DFT results

| crystal | case | theory | remark | result |
|---|---|---|---|---|
| substrate-free HfO2 film 5 cation layers thick, cut parallel to the (101) plane of the tetragonal P42/nmc crystal | indexed with a = 3.6 Å, b = 3.6 Å, c = 5.2 Å, 4 × (O → NH) per 45 Å² on each surface | r²SCAN on r²SCAN+rVV10 geometries | not checked against measurements | bulk energy of the parent phase with respect to monoclinic P21/c bulk 147.5 meV per cation |
| pristine palladium (111) substrate | surface Pd atom (bonded to 9 Pd, and to O of the adsorbate; 0.1 Å above the adsorbate-free surface's top heavy atom) beside the adsorbed product of the step MoO2Cl2 → MoO2Cl* + Cl*, coverage 0.95 × 10¹⁴ cm⁻² | r²SCAN ΔSCF on r²SCAN+rVV10 geometries | its lab check passed, but had no case like this; the product may have lower forms | Pd 3d5/2 XPS peak position on a Fermi-referenced binding-energy scale calibrated with one measured line 335.05 eV; ΔBE(Pd 3d5/2) vs. the substrate peak -0.03 eV; Pd 3d5/2 core-level shift excluding final-state screening, relative to the same line of the substrate -0.07 eV; final-state (screening) contribution to the Pd 3d5/2 binding energy shift from the substrate line 0.04 eV |